GGA-PBE run on BiNbTa2O10 [Pm] finished: average distance from the Bi site to its 5 nearest neighbors = 2.082 angstrom